{"formula": "Be2Cd2SeTe3", "sg": "Amm2", "xc": "GLLB-SC", "directionally averaged hole effective mass (harmonic mean) [m0]": 0.282}
{"formula": "Bi2SSn2Te4", "sg": "R3m", "xc": "rVV10", "directionally averaged hole effective mass (harmonic mean) [m0]": 0.292, "G_Hill [GPa]": 11.44, "isotropic Young's modulus in the Voigt–Reuss–Hill (VRH) scheme [GPa]": 30.63, "elastic stiffness constant C11 [GPa]": 56.84, "elastic stiffness constant C12 [GPa]": 25.64}
{"formula": "TeAsBr", "sg": "P3m1", "xc": "HLE17", "directionally averaged hole effective mass (harmonic mean) [m0]": 0.869}
{"formula": "CsCuSe", "sg": "Cmcm", "xc": "PBEsol", "remark": "doubtful", "directionally averaged hole effective mass (harmonic mean) [m0]": 0.493}
{"formula": "Ag3Cs2H5", "sg": "C2/m", "xc": "PBEsol", "directionally averaged hole effective mass (harmonic mean) [m0]": 0.916}
{"formula": "O8TaVZn3", "sg": "Cmc21", "xc": "PBEsol", "directionally averaged hole effective mass (harmonic mean) [m0]": 1.786, "G_Hill [GPa]": 40.94, "isotropic Young's modulus in the Voigt–Reuss–Hill (VRH) scheme [GPa]": 110.1, "highest zone-center phonon frequency of the computed cell [cm⁻¹]": 866.8, "ΔE_mix vs. Cmce Zn3V2O8 and Cmce Zn3Ta2O8 [meV atom⁻¹]": -0.678, "ν_H": 0.344}
{"formula": "AlLa2O6Sc", "sg": "R-3", "xc": "EV93", "remark": "doubtful", "directionally averaged hole effective mass (harmonic mean) [m0]": 1.095}
{"formula": "As3Cl2ISr6", "sg": "C2/m", "xc": "TM", "directionally averaged hole effective mass (harmonic mean) [m0]": 0.638, "ΔE_mix vs. R-3m Sr2AsCl and R-3m Sr2AsI [meV atom⁻¹]": 16.44}
{"formula": "Cl2HLa", "sg": "R3m", "xc": "TASK", "remark": "doubtful", "directionally averaged hole effective mass (harmonic mean) [m0]": 2.655}
{"formula": "Be2TeSe", "sg": "Cmmm", "xc": "WC", "directionally averaged hole effective mass (harmonic mean) [m0]": 0.452}
{"formula": "BeHgMgS3", "sg": "Imm2", "xc": "r2SCAN", "directionally averaged hole effective mass (harmonic mean) [m0]": 0.541}
{"formula": "Ba4CaTe5", "sg": "R-3m", "xc": "r2SCAN", "directionally averaged hole effective mass (harmonic mean) [m0]": 0.507}